Simulation summary

Zn3S2Se (space group I-4m2)
functional: DFT (r2SCAN)
unit-cell parameter a: 3.877 angstrom
unit cell dimension c: 16.43 angstrom

θ-CuGa₂
functional: DFT (r2SCAN)
unit-cell parameter a: 2.816 angstrom
unit cell dimension c: 5.753 angstrom
measured: a = 2.83, c = 5.84 Å (tetragonal, 3-atom cell)